DFT results

Crystal, Symmetry, System, Functional, Remark, Result
elemental ruthenium, #194, "rhodium atoms randomly occupying ruthenium lattice sites, N_defects/N_sites = 6.2/100", LDA on PBEsol geometries, -, N(EF) 0.91 states/(eV atom)
tantalum(III) nitride, #187, "unsupported 1.3-nm-thick nanosheet with (0001) faces, made, ordered array of 6.7 fluorine adatoms per nm² on the upper face of 9 atomic layers ending in tantalum on both sides", PBEsol on rescaled r2SCAN geometries, a slightly lower magnetic state may exist, DOS at EF per conductor atom 0.205 states/(eV atom)
diplatinum silicide, #139, "unsupported 1.65-nm-thick nanosheet with (101) faces, made, 15 atomic layers thick, Pt surface and Si subsurface layers on each side, 0.82 Å apart before relaxation", PBEsol on rescaled r2SCAN geometries, -, N(EF) 0.295 states/(eV atom)